DFT results

HSE06 ΔSCF on r2SCAN+rVV10 geometries run on OH-terminated m-HfO2(001) (7.6 bridging OH nm⁻²), surface Hf atom (bonded to 6 O, and to N of the adsorbate; 1.1 Å below the adsorbate-free surface's top heavy atom) beside the adsorbed product of the step O-Hf(C5H5)(NMe2)2* + H2O → O-Hf(C5H5)(NMe2)(OH)* + HNMe2 (earlier: HfCp(NMe2)3 binds at O-H and loses NMe2 as HNMe2), coverage 0.95 per nm² (remark: its lab check passed, but had no case like this; its calibration, in a metal, may not carry over; the product may have lower forms; less sure for a transition metal in a compound) finished: core-level Hf 4f7/2 binding energy (from the vacuum level of the adsorbate-free surface, calibrated to one measured line) = 21.55 eV